DFT results

We ran DFT (PBEsol) on an isolated Ga adatom on Ti(0001) (remark: the program warned about an electronic state) and found that its distance to the nearest Ti atom (at the easiest hop's saddle) is 2.49 Å, its height above the clean surface's outermost atom (at the easiest hop's saddle) is 1.91 Å and its magnitude of its Hirshfeld spin moment (at the easiest hop's saddle) is 0.00 μB.
We ran rev-vdW-DF2 on an isolated In adatom on the clean, Ti-terminated TiN(111) surface (remark: the program warned about an electronic state) and found that its distance to the nearest Ti atom (at the easiest hop's saddle) is 2.82 Å, its height above the clean surface's outermost atom (at the easiest hop's saddle) is 2.35 Å, its Bader charge (at the easiest hop's saddle) is -0.29 e and its magnitude of its Hirshfeld spin moment (at the easiest hop's saddle) is 0.05 μB.